{"compound": "C49 zirconium disilicide", "system": "(0 2 1) slab", "method": "PET-MAD, on structures that it relaxed and DFT didn't", "remark": "on (021), next to Si and Zr", "energy barrier for dissociating gaseous N₂ on the surface from a machine learning force field (MLFF), with structures optimised by the same model [eV]": 0.92, "activation energy for N₂* dissociation (ML potential energies and geometries) [eV]": 1.06, "transition-state energy for N₂ dissociation (MLIP energies and geometries) [eV]": 0.92, "machine-learned force field (MLFF) energy of side-by-side N₂ dissociation products at MLFF-optimized geometries [eV]": -1.60}